DFT results

amorphous InGaZnO4 (a-InGaZnO4), O atom (bonded to 4 In; 3.55 Å from the defect) at an O vacancy (charge 0; the missing O was bonded to 2 In and 2 Zn; nearest metals In at 1.7 Å, Zn at 1.8 Å, In at 2.4 Å, Ga at 3.0 Å and Zn at 3.5 Å) | DFT-r2SCAN (remark: such values missed their lab check; a learned potential made the glass; includes a lasting rearrangement of the glass) | nuclear quadrupole coupling constant C_Q of ¹⁷O -2.47 MHz | EFG asymmetry parameter η 0.73